Calculated properties

* Ru(0001), with a quarter layer of O in hcp hollows (2×2), Hf atom (bonded to 4 Cl, and to O of the surface) of intact adsorbed HfCl4, coverage 0.99 per nm²: PBEsol ΔSCF on r2SCAN+rVV10 geometries (remark: its lab check passed, but had no case like this; its calibration, in a metal, may not carry over; less sure for a transition metal in a compound) EB(Hf 4f7/2) (EF = 0, calibrated to one experimental line) 15.92 eV
* single CH4 molecule on freestanding ML h-BN with one O-substituted nanopore (central N + 3 nearest neighbors removed, 6 edge atoms replaced), at the saddle point for passage through the sheet: HSE06-D3(BJ) on r2SCAN+rVV10 geometries calculated Γ-point band gap (68-atom sheet supercell) 5.86 eV
* As–Y pair (neutral atoms, isolated), b = 0 trajectory on the lowest electronic state found, as a function of relative translational energy: scalar-relativistic MP2 (remark: not checked against measurements; less sure, as one determinant describes the pair poorly) minimum internuclear distance at a collision energy of 30 eV 1.406 Å
* an isolated pair of neutral Pb and Bi atoms, lowest electronic state found, head-on collision, by centre-of-mass energy: scalar-relativistic CCSD(T) (remark: not checked against measurements) minimum internuclear distance at a collision energy of 300 eV 1.095 Å
* polar orthorhombic (Pca21) HfO2 with Y on 3.12% of the cation sites, Sc on 3.12% of the cation sites and compensating vacancies on 1.56% of the O sites, stress-free, one quasi-random Hf30YScO63 cell: r2SCAN+rVV10 (remark: not checked against measurements) average high-frequency dielectric constant ε∞ 4.68
* otherwise H-saturated Si(110), reaction SiHCl(g) → SiHCl* (addition to dangling bonds; the Si atom bridges the two sites) at two bonded surface atoms (bare Ge and bare Ge), in-plane supercell area 1.25 nm²: r2SCAN+rVV10 (remark: this method missed its lab check on barriers; no saddle was found) activation energy relative to the initial point of the path 0.00 eV
* non-crystalline In–Ga–Zn oxide with [In]:[Ga]:[Zn] = 1:1:2, O atom (bonded to 1 In and 3 Zn; 3.86 Å from the defect) at interstitial H (charge +1; as a hydroxyl; nearest metals Zn at 2.2 Å, Zn at 2.5 Å, In at 2.6 Å, In at 2.8 Å and In at 2.8 Å): HSE06 on r2SCAN geometries (remark: such values missed their lab check; a learned potential made the glass) C_Q(¹⁷O) -2.81 MHz
* α-cristobalite SiO2(101) at a hydroxyl coverage of 4.9 nm⁻² (one OH per silanol Si), reaction O-H* + Si2Cl6 → O-SiCl3* + SiHCl3 (first ligand exchange; SiCl3 = trichlorosilyl), A_cell = 1.63 nm²: transition-state theory on rev-vdW-DF2//r2SCAN+rVV10 (remark: r2SCAN+rVV10 missed its lab check on barriers; a higher saddle may lie on the way) log10 of the rate constant (s⁻¹) for reaction from the adsorbed state at 300 °C -0.3, log10 of the rate constant (s⁻¹) for reaction from the adsorbed state at 400 °C 1.5
* amorphous In-Ga-Zn oxide (In:Ga:Zn = 4:2:3), In atom (bonded to 6 O at 2.16 to 2.24 Å), defect-free, quenched sample 3: HSE06 on r2SCAN geometries (remark: such values missed their lab check, which had only other elements; a learned potential made the glass) nuclear quadrupole interaction constant C_Q(¹¹⁵In) -116 MHz
* wurtzite Al0.83Sc0.17N doped with 2.08% Lu on the cation sites, zero stress, one Al39Sc8LuN48 special quasirandom structure (SQS), single-domain: DFT (PBEsol) (remark: not checked against measurements) elastic stiffness C11 322 GPa, elastic stiffness C12 141 GPa, elastic stiffness C13 124 GPa, elastic stiffness C33 255 GPa, elastic stiffness C44 97 GPa
* interstitial H near the SiO2/Si(110) interface, 2.2 Å on the Si side of interface 1, coordinated by 2 Si at charge +1 and by 1 Si at charge -1: HISS (remark: one site in one model; the same calculation in HSE06 missed its lab check) +1/-1 CTL with respect to the VBM of Si 1.21 eV
* gaseous AgS, name: silver monosulfide: ωB97M-V without VV10//ωB97X-D3(BJ) μ 5.04 D
* non-crystalline InGaZnO4, O atom (bonded to 1 In, 1 Ga and 2 Zn at 1.85 to 2.22 Å), defect-free, melt-quenched sample 6: LAK on r2SCAN geometries (remark: such values missed their lab check; a learned potential made the glass) C_Q(¹⁷O) 2.57 MHz
* 3C-SiC (F-43m), As on C's site, charge +1, no free-carrier scattering, 1e20 defects/cm³, 300 K, relaxation-time approximation: r2SCAN + T-matrix and Boltzmann transport (remark: this method missed its lab check on dopants that give free carriers; the defect's scattering is probably a little low; may not be converged in the phonon mesh) frequency below which phonons carry 50% of the heat 2.1 THz, cutoff phonon mean free path for 50% accumulation of κ_lat 2200 nm
* cubic diamond (carbon), Ru on a lattice site (Ru_C), ground-state configuration in each charge state: DFT (r2SCAN) charge-state +1 relaxation volume, Fermi level pinned to the valence band edge 12.6 Å^3, V_rel (q = +1, EF = CBM) 13.4 Å^3, (dE_f/dε_∥)_min over orientations, (001) biaxial strain, tension positive, q = +1, EF = E_VBM -663 meV/%, max. slope of formation energy vs. (001) biaxial tensile strain across orientational variants of the defect, q = +1, EF = VBM -574 meV/%, strain derivative of the defect formation energy for uniaxial stress along [110] (tensile strain positive), charge state +1, EF at the VBM, minimum over defect orientations -327 meV/%, max. dE_f/dε over orientations (uniaxial stress ∥ [110], tensile ε > 0, q = +1, EF = E_VBM) -283 meV/%
* diplatinum silicide (I4/mmm), (213)-oriented surface, outer planes as cut: Pt/Pt/Si/Pt at depths of 0.0/0.7/1.0/1.3 Å, axes: 4.0 × 4.0 × 6.0 Å: RPBE//rev-vdW-DF2 (remark: not checked against measurements) work function φ 4.69 eV; vs experiment: Pt2Si (I4/mmm): work function = 5.6 eV (approximate mid-value of reported values)